{"compound": "AuYOSe", "space_group": "P4/nmm", "method": "DFT (r2SCAN)", "remark": "doubtful", "directionally averaged hole effective mass (harmonic mean) [m_0]": 0.441}
{"compound": "BiBa", "space_group": "P-6m2", "method": "SCAN", "remark": "doubtful: it includes the strain energy of another functional's geometry", "heat of formation [eV per atom]": -1.01}
{"compound": "AgPtW2", "space_group": "Amm2", "method": "DFT (LDA)", "computed band gap [eV]": 0.00}
{"compound": "ZnMgSe2", "space_group": "R3m", "method": "optPBE-vdW", "electron band mass [m_0]": 0.13}
{"compound": "NiIrCa2", "space_group": "R3m", "system": "at the lattice parameters of Sr2IrNi", "method": "optB88-vdW", "density of states N(E) averaged over approximately E_F ± 0.2 eV [states/eV per atom]": 0.848, "⟨v_F⟩ [10⁵ m/s]": 2.572}
{"compound": "Lu4P3Sb", "space_group": "Cmmm", "method": "DFT (r2SCAN)", "density of states N(E) averaged over approximately E_F ± 0.2 eV [states/eV per atom]": 0.098, "Hill-averaged shear modulus G_H [GPa]": 61.62, "Hill-averaged Young's modulus [GPa]": 149.1, "ν (Hill average)": 0.210, "v_L (polycrystal) [km s⁻¹]": 4.479, "v_t (polycrystal) [km s⁻¹]": 2.713}
{"compound": "AlZnCuY", "space_group": "R3m", "system": "at the lattice parameters of CaCuZnAl", "method": "DFT (r2SCAN)", "density of states N(E) averaged over approximately E_F ± 0.2 eV [states/eV per atom]": 0.515, "⟨v_F⟩ [10⁵ m/s]": 5.280, "isotropically averaged Drude plasma energy [eV]": 4.825, "in-plane Drude plasma frequency [eV]": 5.262, "c-axis Drude plasma frequency [eV]": 3.804, "direction-averaged ρλ [10⁻¹⁶ Ω m²]": 14.62}
{"compound": "K2CsOCl", "space_group": "P4/mbm", "system": "at the lattice parameters of RbK2OCl", "method": "hybrid DFT (HSE06)", "computed minimum direct band gap [eV]": 1.846}
{"compound": "MoWZn2N4", "space_group": "P-6m2", "method": "DFT (r2SCAN)", "electron band mass [m_0]": 0.50}
{"compound": "calcium pyroniobate", "space_group": "Cmc21", "method": "DFT (PBEsol)", "remark": "without LO-TO splitting", "top zone-centre optical mode [1/cm]": 872}
{"compound": "Cu2Hf", "space_group": "P6/mmm", "system": "biaxially strained by +1.5% in the (0001) plane", "method": "DFT (PBEsol)", "remark": "without LO-TO splitting", "top zone-centre optical mode [1/cm]": 229}
{"compound": "NbCu", "space_group": "P4/mmm", "system": "on the lattice of NbPt", "method": "DFT (r2SCAN)", "in-plane ρ_0 × λ (⊥ c) [10⁻¹⁶ Ω m²]": 5.051, "(ρλ)_c [10⁻¹⁶ Ω m²]": 11.74}
{"compound": "HfTa4VC6", "space_group": "P-3m1", "method": "hybrid DFT (HSE06)", "heat of formation [eV per atom]": -0.75}
{"compound": "InSbCl6", "space_group": "P312", "method": "rVV10", "elastic modulus C13 [GPa]": 4.12, "elastic modulus C33 [GPa]": 20.36, "elastic modulus C44 [GPa]": 3.32, "ν (Hill average)": 0.311}
{"compound": "CdHg4SeTe4", "space_group": "R3m", "method": "PET-OMAD-S (machine-learned potential)", "remark": "without LO-TO splitting", "top zone-centre optical mode [1/cm]": 177}
{"compound": "In2Ga3N5", "space_group": "I-4m2", "method": "AM05", "remark": "doubtful: it includes the strain energy of another functional's geometry", "heat of formation [eV per atom]": -0.37}
{"compound": "InIrFeHf", "space_group": "F-43m", "system": "biaxially strained by +1.2% in the (110) plane", "method": "DFT (r2SCAN)", "remark": "without LO-TO splitting", "top zone-centre optical mode [1/cm]": 221}
{"compound": "GaBAs2", "space_group": "R3m", "system": "biaxially strained by +1% in the (10-10) plane", "method": "SOGGA11-X", "computed band gap [eV]": 2.63}
{"compound": "Hf2Sc2O7", "space_group": "C2/m", "method": "hybrid DFT (HSE06)", "lattice parameter a [angstrom]": 6.617, "b [angstrom]": 9.004, "unit cell dimension c [angstrom]": 5.442, "crystallographic density D_x [g/cm3]": 5.822, "average nearest-neighbor distance ⟨d_NN⟩ [angstrom]": 1.970, "β (conventional cell) [degrees]": 100.5}
{"compound": "BaSr3Zn2As2Sb2", "space_group": "Pm", "method": "hybrid DFT (HSE06)", "mean interatomic distance between barium and its 2 nearest neighbouring atoms [angstrom]": 3.169, "mean interatomic distance between strontium and its 2 nearest neighbouring atoms [angstrom]": 3.064}
{"compound": "Rb2CdO2", "space_group": "Ibam", "method": "hybrid DFT (HSE06)", "heat of formation [eV per atom]": -1.04}
{"compound": "LaCuOTe", "space_group": "P4/nmm", "system": "on the lattice of AcCuOTe", "method": "DFT (r2SCAN)", "remark": "without LO-TO splitting", "top zone-centre optical mode [1/cm]": 386}
{"compound": "AgV", "space_group": "Pmma", "method": "DFT (PBEsol)", "heat of formation [eV per atom]": 0.38}
{"compound": "Zn4YBa", "space_group": "Immm", "system": "at the lattice parameters of CaYZn4", "method": "DFT (r2SCAN)", "lowest zone-center optical phonon frequency (negative if imaginary) [1/cm]": -62.79}